PBEsol run on CaLaS2, film with its surfaces parallel to the (110) planes, about 12 Å thick ({100} on the underlying cubic axes) finished: mean density of states in a window of roughly ±0.2 eV centred on E_F = 0.344 states/eV per atom
rev-vdW-DF2 run on Ba2Ca3Ag2(110) surface (space group #12), 4.2 Å film finished: mean density of states in a window of roughly ±0.2 eV centred on E_F = 0.804 states/eV per atom
MS1 run on alpha-CeC2(110) surface, 7.9 Å film (remark: doubtful: the average over energy may be far from the value at the Fermi level itself, and can even change the other way) finished: mean density of states in a window of roughly ±0.2 eV centred on E_F = 1.687 states/eV per atom
PBEsol run on Ti4VPd3 (space group P4/mmm), (110) surface, 8.1 Å film (remark: doubtful: the average over energy may be far from the value at the Fermi level itself, and can even change the other way) finished: mean density of states in a window of roughly ±0.2 eV centred on E_F = 1.381 states/eV per atom
HSE12s run on Ni3CuAl2(100) surface (space group #65), 6.9 Å film finished: mean density of states in a window of roughly ±0.2 eV centred on E_F = 0.464 states/eV per atom
HSE06 run on Mo2Ru3Ni(11-20) surface (space group #156), 4.1 Å film finished: mean density of states in a window of roughly ±0.2 eV centred on E_F = 0.667 states/eV per atom
MS-PBEl run on YZr5N6(010) surface (space group #12), 4.9 Å film finished: mean density of states in a window of roughly ±0.2 eV centred on E_F = 0.557 states/eV per atom
LDA run on V4WRu, film with its surfaces parallel to the (110) planes, about 8 Å thick, with Rh for the outermost Ru finished: mean density of states in a window of roughly ±0.2 eV centred on E_F = 1.032 states/eV per atom, spin polarisation of the electronic states near the Fermi level = -0.47 %, maximum spin magnetic moment on a single atom = 0.035 μB
LDA run on GaAlBi2 (space group R3m) finished: mean density of states in a window of roughly ±0.2 eV centred on E_F = 0.056 states/eV per atom
HSE06 run on Ag8In(100) surface (space group #139), 8.7 Å film finished: mean density of states in a window of roughly ±0.2 eV centred on E_F = 0.273 states/eV per atom
PBEsol run on Sr2AuAl(11-20) surface (space group #160), 9.0 Å film finished: mean density of states in a window of roughly ±0.2 eV centred on E_F = 0.886 states/eV per atom
rMS-RPBEl run on Zr2BiO2 (space group I4/mmm), (101) surface, 10.6 Å film finished: mean density of states in a window of roughly ±0.2 eV centred on E_F = 0.363 states/eV per atom
r2SCAN run on TiCu8 (space group #139) finished: mean density of states in a window of roughly ±0.2 eV centred on E_F = 0.669 states/eV per atom
r2SCAN run on BaPd2Al5 (space group #71) finished: mean density of states in a window of roughly ±0.2 eV centred on E_F = 0.310 states/eV per atom
r2SCAN run on Hf2CuGe, film with its surfaces parallel to the (010) planes, about 8 Å thick (on the ordered crystal's own axes), with Au for the outermost Cu finished: mean density of states in a window of roughly ±0.2 eV centred on E_F = 0.732 states/eV per atom
mBEEF run on Mo2CoB2, film with its surfaces parallel to the (100) planes, about 11 Å thick, with Rh for the outermost Co finished: mean density of states in a window of roughly ±0.2 eV centred on E_F = 0.657 states/eV per atom
PBEsol+SOC run on GdPd2In (space group #225) finished: mean density of states in a window of roughly ±0.2 eV centred on E_F = 0.578 states/eV per atom, maximum spin magnetic moment on a single atom = 6.776 μB, largest magnitude of the atomic orbital moment μ_L = 0.035 μB
r2SCAN run on TaPd2Zn(110) surface (space group #123), 8.0 Å film finished: mean density of states in a window of roughly ±0.2 eV centred on E_F = 0.624 states/eV per atom
HSE06 run on ThPtAl (space group P-62m), (10-10) surface, 18.7 Å film finished: mean density of states in a window of roughly ±0.2 eV centred on E_F = 0.408 states/eV per atom
TM run on CoNiSi(001) surface (space group #62), 3.5 Å film finished: mean density of states in a window of roughly ±0.2 eV centred on E_F = 1.005 states/eV per atom, spin polarisation of the electronic states near the Fermi level = -69.11 %, maximum spin magnetic moment on a single atom = 0.872 μB
PBEsol run on SrCuO2, film with its surfaces parallel to the (100) planes, about 9 Å thick, with Zn for the outermost Cu finished: mean density of states in a window of roughly ±0.2 eV centred on E_F = 0.315 states/eV per atom, maximum spin magnetic moment on a single atom = 0.043 μB
r2SCAN run on Ba3Al2GeSi, film with its surfaces parallel to the (100) planes, about 11 Å thick (on the ordered crystal's own axes), with Zn for the outermost Al finished: mean density of states in a window of roughly ±0.2 eV centred on E_F = 0.675 states/eV per atom
PBEsol run on Z-phase TaCrN (space group P4/nmm), (110) surface, 8.5 Å film finished: mean density of states in a window of roughly ±0.2 eV centred on E_F = 0.429 states/eV per atom
PBEsol run on CoCu2Al, film with its surfaces parallel to the (11-20) planes, about 8 Å thick, with Ti for the outermost Al finished: mean density of states in a window of roughly ±0.2 eV centred on E_F = 0.713 states/eV per atom, spin polarisation of the electronic states near the Fermi level = -31.57 %, maximum spin magnetic moment on a single atom = 0.969 μB
PBEsol run on V2S3(10-11) surface (space group #167), 9.3 Å film finished: mean density of states in a window of roughly ±0.2 eV centred on E_F = 0.807 states/eV per atom
r2SCAN run on Ti3Ir2Ge3(10-10) surface (space group #189), 18.3 Å film finished: mean density of states in a window of roughly ±0.2 eV centred on E_F = 0.720 states/eV per atom
LDA run on CuZn3Ga(100) surface (space group #63), 6.4 Å film (remark: doubtful) finished: mean density of states in a window of roughly ±0.2 eV centred on E_F = 0.370 states/eV per atom
HSE06 run on ScNbGe (space group P4/nmm), (001) surface, 7.4 Å film finished: mean density of states in a window of roughly ±0.2 eV centred on E_F = 0.414 states/eV per atom
HSE03 run on WCoNi2(100) surface (space group #139), 5.2 Å film (remark: doubtful: the cells may be in different spin or electronic states, so their differences needn't come from the stated change) finished: mean density of states in a window of roughly ±0.2 eV centred on E_F = 0.480 states/eV per atom
PBEsol run on LuCuAl(10-10) surface (space group #189), 6.0 Å film (remark: doubtful) finished: mean density of states in a window of roughly ±0.2 eV centred on E_F = 0.906 states/eV per atom
r2SCAN run on CoNi2Al2(001) surface (space group #139), 21.5 Å film finished: mean density of states in a window of roughly ±0.2 eV centred on E_F = 0.558 states/eV per atom
LDA run on Y2RhSn (space group P21/m), (100) surface, 11.6 Å film finished: mean density of states in a window of roughly ±0.2 eV centred on E_F = 0.780 states/eV per atom